DFT results

We ran HSE06 on V5Te4 in C2/m and found that its me* is 0.63 m0. We ran r2SCAN+rVV10 on YAg3Te3 in R-3 and found that its me* is 0.36 m0.